DFT results

formula & symmetry & theory & energy of formation [eV per atom] \\
\hline
BaCaN & #160 & r2SCAN+rVV10 & -0.73 \\
Zr$_2$TiPd$_3$ & #65 & r²SCAN & -0.56 \\
LiGd2RuO6 & P21/c & r²SCAN & -2.68 \\
Ru$_2$OF$_5$ & #152 & r²SCAN & -1.79 \\
SrFePu$_2$N$_4$ & #63 & r²SCAN & -1.14 \\
CaWB$_4$ & #191 & r²SCAN & -0.34 \\
Rb2TiW3O12 & C2 & r²SCAN & -2.55 \\
Fe$_3$Ni$_{12}$Ge & #123 & r²SCAN & -0.15 \\
CaRhRuO$_6$ & #163 & r²SCAN & -1.48 \\
TiV6Cr2 & C2/m & r²SCAN & 0.04 \\
Ac4RhIr2 & C2/m & r²SCAN & -0.69 \\
C$_{12}$H$_{13}$ClO$_4$ & #2 & r2SCAN+rVV10 & -0.23 \\
Zr$_2$Mo$_3$Co & #194 & r²SCAN & -0.10 \\
RbTlCo$_2$Br$_8$ & #2 & r2SCAN+U+rVV10 & -0.72 \\
TaSBr & #216 & r²SCAN & -1.13 \\
YAu8Al4 & I4/mmm & r²SCAN & -0.50 \\